{"compound": "YMgAu2Sn2", "space_group": "P-4m2", "system": "slab: large", "method": "RPBE", "remark": "−0.62 eV on another face", "DFT-RPBE CO adsorption energy [eV]": -1.00}
{"compound": "Ni3Ga2Al", "space_group": "Cmmm", "system": "(010) face, slab: large", "method": "RPBE", "DFT-RPBE CO adsorption energy [eV]": -0.87}
{"compound": "Ca4NiAu3", "space_group": "Cm", "system": "(110) face", "method": "RPBE", "DFT-RPBE CO adsorption energy [eV]": -1.48}
{"compound": "NiSi2", "space_group": "Fm-3m", "system": "slab: large", "method": "RPBE", "remark": "−0.91 eV on another face", "DFT-RPBE CO adsorption energy [eV]": 0.01}
{"compound": "ReIrAl3", "space_group": "Cmcm", "system": "(010) face", "method": "RPBE", "DFT-RPBE CO adsorption energy [eV]": -0.67}
{"compound": "WRu3", "space_group": "P63/mmc", "system": "(0001) face, slab: large", "method": "RPBE", "DFT-RPBE CO adsorption energy [eV]": -1.71}
{"compound": "Li3Hf9N11", "space_group": "P2/m", "system": "(001) surface, slab: large", "method": "RPBE", "DFT-RPBE CO adsorption energy [eV]": -0.36}
{"compound": "TiPt5Si", "space_group": "Cmcm", "system": "(130) face", "method": "RPBE", "DFT-RPBE CO adsorption energy [eV]": -1.32}
{"compound": "Ta9Au2", "space_group": "I4/mmm", "system": "(001) face", "method": "RPBE", "DFT-RPBE CO adsorption energy [eV]": -0.37}
{"compound": "LaAg5", "space_group": "P6/mmm", "system": "(10-11) surface", "method": "RPBE", "remark": "relaxed again to a volume 15% larger than its try's", "DFT-RPBE CO adsorption energy [eV]": -0.59}
{"compound": "MgRhSn2", "space_group": "Cmcm", "system": "(010) surface", "method": "RPBE", "DFT-RPBE CO adsorption energy [eV]": -0.42}
{"compound": "Nb3W2Si3C", "space_group": "P63/mcm", "system": "(11-20) face", "method": "RPBE", "DFT-RPBE CO adsorption energy [eV]": -1.37}
{"compound": "Mo3C", "space_group": "P4/nmm", "system": "(001) face, slab: large", "method": "RPBE", "DFT-RPBE CO adsorption energy [eV]": -1.01}
{"compound": "PdAg4Au7", "space_group": "P-3m1", "system": "(0001) surface", "method": "RPBE", "DFT-RPBE CO adsorption energy [eV]": 0.01, "DFT-RPBE COOH adsorption energy [eV]": 0.24, "E_ads(CO) − E_ads(COOH) (RPBE) [eV]": -0.23}
{"compound": "AlTi7N8", "space_group": "Fm-3m", "system": "(100) face", "method": "RPBE", "DFT-RPBE CO adsorption energy [eV]": -0.58}
{"compound": "MgNi8Zn11Ge4", "space_group": "Imm2", "method": "RPBE", "remark": "relaxed again to a volume 9% larger than its try's", "DFT-RPBE CO adsorption energy [eV]": -1.28}